[r2SCAN+rVV10] La₃Se₂S (space group Immm, No. 71): mean Bader basin volume V_Bader of La = 23.2 Å³, mean Bader basin volume V_Bader of Se = 32.2 Å³, mean Bader basin volume V_Bader of S = 28.8 Å³
[r²SCAN] Cs₂GaH₃P₄O₁₄ (space group P2₁/c, No. 14): electron effective mass for density of states calculations = 0.51 m0, electron effective density of states (Nc) at 300 K = 9.1e+18 cm^-3, energy offset of the second conduction band from the first = 0.35 eV, hole eff. mass = 11 m0, valence band DOS mass = 8.2 m0, effective density of states for holes at T = 300 K = 5.9e+20 cm^-3
[r²SCAN] NbMn2 (space group Fd-3m): total magnetic moment per atom = 0.00 Bohr magnetons per atom
[r2SCAN+rVV10] EuPd₂Bi₂ (space group P4/nmm, No. 129): Eu 5d projected DOS at the Fermi level (states/eV per Eu atom) = 0.41, Eu 4f projected DOS at the Fermi level (states/eV per Eu atom) = 0.61, Pd 4d projected DOS at the Fermi level (states/eV per Pd atom) = 0.26, Bi 6s projected DOS at the Fermi level (states/eV per Bi atom) = 0.048, Bi 6p projected DOS at the Fermi level (states/eV per Bi atom) = 0.44
[r²SCAN] SmNiC2 (space group Amm2) (remark: metallic, and in good metals electrons carry most of the heat): carrier thermal conductivity at 300 K according to the Wiedemann–Franz law = 11 W/m-K, Pugh's ratio B/G = 1.62, longitudinal speed of sound = 6.21 km s⁻¹, transverse wave speed c_T = 3.61 km s⁻¹, mean sound velocity v_m = 4.01 km s⁻¹, T_Debye = 511 K, minimum phonon thermal conductivity = 1.4 W/m-K
[r²SCAN] CsRhH4 (space group C2/c): number of electrons in occupied 5p states per Cs atom = 6.0, barycentre of the filled part of the Cs 5p band referenced to the valence band edge E_v = -8.90 eV, number of electrons in occupied 4d states per Rh atom = 8.3, barycentre of the filled part of the Rh 4d band referenced to the valence band edge E_v = -2.16 eV, number of electrons in occupied 1s states per H atom = 1.2, barycentre of the filled part of the H 1s band referenced to the valence band edge E_v = -3.70 eV
[r²SCAN] La₃Ir₂Ge₃ (space group Cmcm, No. 63): interband contribution to ε_2 at 3 eV = 13, interband contribution to ε_2 at 5 eV = 9.3
[r2SCAN+rVV10] C₂₄H₃₄N₂O₂Si₂ (space group P1̄, No. 2): ΔE_hull = 180 meV/atom, cohesive energy E_c = 4.71 eV per atom, mass per unit volume = 1.28 g/cc